We ran r2SCAN+U on Cd1 Mn3 O8 Si2 in Pmn21, no. 31 and found that its highest magnetic moment on any atom is 4.25 Bohr magnetons, its magnetisation μ_0M is 0.00 T and its energy of the lowest non-ferromagnetic order relative to the ferromagnetic state is -15 meV per magnetic atom.
When Y2CBr2 in R-3m is calculated with rev-vdW-DF2, the average volume per atom is 24 Å^3/atom.
We ran DD-RSH-CAM with spin-orbit coupling on Bi15 F32 O8 Tl1 in P1, no. 1 and found that its computed VBM–CBM gap is 5.3 eV.
When Si1 Te4 V2 in P-1, no. 2 is calculated with r2SCAN+rVV10, the sliding barrier ΔE_slide is 1.80 meV Å⁻².